Computed values

At the DFT (r2SCAN) level, cubic VGe (P2₁3) shows an E_f of -0.26 eV per atom.